{"compound": "Al4CS2O2", "space_group": "Cmc21", "method": "rMS-RPBEl", "enthalpy of formation [eV/atom]": -1.4}